Simulation summary

C* on Al-terminated RuAl(100) with CO* preadsorbed at a coverage of 11.2 nm⁻², simulation cell of 1.07 nm² in the surface plane by rev-vdW-DF2 (remark: an adsorbed state may be short-lived) -> Bader charge on the adsorbate (net) -1.44 e, work function change upon adsorption, ΔΦ -0.05 eV, ω$_{max}$ of the adsorbate (harmonic) 726 cm^-1
O interstitial near the interface between Al$_2$O$_3$ and As-terminated In$_{0.5}$Ga$_{0.5}$As(001), 5.2 Å into the amorphous Al2O3 from interface 2, the lower As-terminated (001) face of In0.5Ga0.5As against Al2O3, bonded to 3 Al at charge -2 by TASK (remark: one site in one model; shallow levels aren't counted) -> stable charge from the valence band maximum to the conduction band minimum of In$_{0.5}$Ga$_{0.5}$As -2 e
B1-phase ZnO with Zr occupying 2.08% of the cation sites and 2.08% of the cation sites vacant for charge compensation, σ = 0, single SQS configuration, Zn$_{46}$ZrO$_{48}$ by HSE06 on r2SCAN+rVV10 geometries (remark: the same calculation in r2SCAN+rVV10 missed its lab check) -> energy above the wurtzite phase 217.8 meV per formula unit
VN (space group P$\bar{6}$m2), germanium diffusion via vacancies, replacing vanadium, with a vanadium-site vacancy as its partner by DFT (r2SCAN) (remark: a structure wasn't relaxed in its final electronic state) -> Bader atomic charge of germanium in the transition-state configuration 1.56 e, magnetic moment of Ge at the transition state 0.01 Bohr magnetons, relaxation volume at the saddle point 3.5 Å³, closest Ge-N contact in the saddle-point configuration 2.07 Å, closest Ge-V contact in the saddle-point configuration 2.62 Å
a-HfO$_2$/a-Al$_2$O$_3$ stack, O atom (bonded to 1 Al at 1.80 Å and 2 Hf at 2.08 to 2.24 Å; 2.4 Å from the defect's centre; 0.8 Å into the amorphous HfO2 from the interface) at interstitial H (charge -1; 0.2 Å into the amorphous HfO2 from the interface) in a stack by HSE06 ΔSCF (remark: atoms' shifts narrowly missed their lab check; one small model of the interface; includes a wider rearrangement of the stack) -> O 1s binding energy shift relative to the average inside the defect-free amorphous HfO$_2$ 0.02 eV
(2×1)-reconstructed Si(100) surface with each dimer atom capped by one H, F atom (bonded to Ta; F-Ta 1.87 Å; one of 4 alike) of intact adsorbed TaF5, at a coverage of 0.85/nm² by PBEsol ΔSCF on r2SCAN+rVV10 geometries (remark: not checked against measurements; less sure, as electrons probably drifted into a level that the hole pulls down) -> E$_B$(F 1s) minus mean E$_B$ of the 5 F bonded to Ta in gaseous TaF$_5$ -2.54 eV
rutile TiO2 (space group P42/mnm), Tc on Ti's site, charge +1, spin 1, about C2 symmetry, nucleus: Ti with 6 O at 1.93 to 1.99 Å, 3.58 Å from the atom with the most spin, mean of 2 alike by hybrid DFT (HSE06) (remark: hardly checked against measurements for such a metal) -> isotropic hyperfine parameter a for ⁴⁷Ti -1.11 MHz, A$_{dip}$(⁴⁷Ti) (A∥ = A$_{iso}$ + 2A_dip) -0.22 MHz
elementary step CH$_3$CHCH$_2$N(CH$_3$)CH$_3$* → CH$_3$N(CH$_3$)CH$_2$CHCH$_2$* + H* on the Al/Cu-terminated θ-CuAl$_2$(101) surface by optB88-vdW//rev-vdW-DF2 (remark: the same calculation in rev-vdW-DF2 missed its lab check) -> activation barrier relative to the adsorbed reactant 1.53 eV
Cu diffusion along the Σ11 (332)[1$\bar{1}$0] symmetric tilt grain boundary in fcc Al by DFT (PBEsol) (remark: the same calculation in r2SCAN missed its lab check; may depend on the cell's width) -> energy barrier for Cu interstitial or interstitialcy migration along [11$\bar{3}$] 1.39 eV
bilayer of GaSe-type GaInSe2 (Se-Ga-In-Se from the bottom) in AbbA BccB stacking, stacking listed bottom to top, anions in uppercase by r2SCAN+rVV10 (remark: not checked against measurements) -> electrostatic potential jump from the vacuum below to the vacuum above -505.1 mV, sheet density of electrons donated by the lower layer to the upper layer 0.11 ×10¹² cm⁻²
amorphous Ga-Zn oxide (Ga:Zn = 1:1), O atom (neighbours Ga at 1.83 Å (which has 4 O), Ga at 1.87 Å (4 O), Zn at 2.07 Å (4 O)), defect-free, quenched sample 6 by LAK ΔSCF on r2SCAN geometries (remark: not checked against measurements; a learned potential made the glass) -> O 1s binding energy relative to the average for oxygen in the defect-free film 0.32 eV
a regular Ga-O bond near the interface of amorphous SiO2 on β-Ga2O3(-201), 0.0 Å into the β-Ga2O3 from interface 1, total charge 0, reaction: Ga-O + NH3 → Ga-NH2 + H-O by RPBE (remark: one path at one site in one model; not checked against measurements) -> activation barrier in the forward direction 0.67 eV, reverse energy barrier 0.65 eV, ΔE = E$_{final}$ − E$_{initial}$ 0.02 eV